Crystal	System	Method	Remark	Average back-bond ICOHP to Al before surface modification (bonds that stay intact, surface Al that receives 1 added Cl) [eV]	Post-modification mean ICOHP of surviving Al-Al back bonds at surface Al bonded to 1 added Cl [eV]
Al(100) + 6.3 Cl/nm² (adsorbed on the bare surface)	1.27 nm² cell	r2SCAN+rVV10	a rebuilt layer, which a real surface needn't reach; from a provisional projection	-1.97	-2.11